Calculated properties

| Formula | Space group | Theory | Average interband ε₂ between 800 and 2500 nm |
|---|---|---|---|
| intermetallic TiNb<sub>4</sub>Mn<sub>5</sub> | P4/mmm | r2SCAN | 19 |
| intermetallic Mg<sub>2</sub>RhGa<sub>3</sub> | C2/c | r2SCAN | 33 |
| Rh<sub>5</sub>Ga<sub>2</sub>As (rhodium gallium arsenide) | Pbam | r2SCAN | 39 |
| ZrPoS | P3m1 | r²SCAN+rVV10 | 18 |
| intermetallic Ta<sub>2</sub>Ga<sub>3</sub> | C2/m | r2SCAN | 28 |
| intermetallic ScPt<sub>9</sub>In<sub>2</sub> | P4/mmm | r2SCAN | 37 |
| Hf2Al4C5 | R-3m | r2SCAN | 5.8 |
| Ca3ZrRh4 | P4/mmm | r2SCAN | 37 |
| SrAg<sub>2</sub>SnSi (strontium silver tin silicide) | I4mm | r2SCAN | 15 |
| Ta<sub>5</sub>Ni<sub>4</sub>As<sub>4</sub> (tantalum nickel arsenide) | I4/m | r2SCAN | 40 |
| intermetallic Ba<sub>2</sub>AuBi<sub>3</sub> | Pmm2 | r²SCAN+rVV10 | 18 |
| Ni<sub>2</sub>RhPtGe<sub>2</sub> (nickel rhodium platinum germanide) | P4mm | r2SCAN | 25 |
| Y6SnP3S2 | C2/m | r2SCAN | 9.3 |
| CaU<sub>3</sub>P<sub>4</sub> (calcium uranium phosphide) | Cmmm | r2SCAN | 13 |
| Sc2PtGa3 | Fmmm | r2SCAN | 25 |
| YPt6Ge | P4/mmm | r2SCAN | 28 |